DFT results

## Na2Li4MnCl8 in I4/mmm
PBE results
total magnetic moment per atom: 0.33 μB/atom

## (11-20)-oriented GaAlAs2 surface in P3m1, thickness t = 4.0 Å
PBE+D4 results
E_vac − E_VBM: 5.61 eV